| crystal | space group | theory | result |
|---|---|---|---|
| AgReO4 | I-4, tetragonal | PBEsol | lowest optical phonon at the zone centre (negative if imaginary) 31.94 cm⁻¹; mean electronic relative permittivity 2.616; long-wavelength refractive index (mean over directions) 1.617; birefringence (extraordinary less ordinary index) 0.024 |
| Zr3Se4Te2 | P-3m1, trigonal | r2SCAN+rVV10 | lowest optical phonon at the zone centre (negative if imaginary) 20.42 cm⁻¹ |